Simulation summary

* GaN (gallium nitride), interstitial tungsten atom, charge +2, spin 1, about Cs symmetry, nucleus: Ga with 3 N at 1.87 to 2.09 Å, 1 W at 2.38 Å and 5 Ga at 2.45 to 2.72 Å, part of the defect, 2.38 Å from the atom with the most spin: hybrid DFT (HSE06) ⁶⁹Ga quadrupole coupling constant -67.1 MHz, asymmetry of the EFG tensor 0.62, Voronoi spin population of the atom 0.016 electrons, atomic s spin population ρ_s (PAW sphere) -0.027 electrons, integrated p spin density inside the atomic PAW sphere -0.007 electrons, integrated d spin density inside the atomic PAW sphere 0.013 electrons